Formula  Symmetry  Theory  Remark  Enthalpy of mixing ΔH_mix from the I4/mmm end members Ti2Al3 and Ni2Al3 [meV atom⁻¹]
Ti3NiAl6  Amm2  r2SCAN  doubtful: the cell and its end members may not have kept one structure  67.48